DFT results

HfMo$_{4}$CN$_{4}$ (space group Imm2) / PBEsol / DOS near E$_{F}$ (about ±0.2 eV) 0.510 states/eV per atom
NaMgNdHg (space group F-43m), +2% [001] uniaxial strain / PBEsol (remark: not the ground state) / DOS near E$_{F}$ (about ±0.2 eV) 2.362 states/eV per atom / mean Fermi velocity ⟨v$_{F}$⟩ 1.216 10⁵ m/s / spin polarization near the Fermi level 58.61 % / largest on-site spin moment 3.289 μB / energy relative to the unstrained structure 0.452 meV atom⁻¹ / uniaxial stress (tension positive) 0.283 GPa
W$_{3}$Mo$_{2}$ (space group Fmmm), biaxial ε$_{∥}$ = +1%, (001) plane / PBEsol / DOS near E$_{F}$ (about ±0.2 eV) 0.517 states/eV per atom / energy relative to the unstrained structure 4.914 meV atom⁻¹ / average in-plane normal stress (+ tensile, − compressive) 5.090 GPa
Nb$_{2}$Se$_{3}$ (space group P2$_{1}$/m) / r²SCAN / DOS near E$_{F}$ (about ±0.2 eV) 0.465 states/eV per atom
Ta$_{3}$Ru$_{2}$ (space group P4/mmm), biaxial ε$_{∥}$ = -1%, (100) plane / PBE / DOS near E$_{F}$ (about ±0.2 eV) 0.913 states/eV per atom
HfSTe (space group P-6m2) / LDA / DOS near E$_{F}$ (about ±0.2 eV) 0.537 states/eV per atom
WTeO$_{6}$ (space group P4/mmm) / PBE (remark: doubtful) / DOS near E$_{F}$ (about ±0.2 eV) 0.077 states/eV per atom
ZrRuBi (space group P-62m), at 8 GPa / PBEsol / DOS near E$_{F}$ (about ±0.2 eV) 0.650 states/eV per atom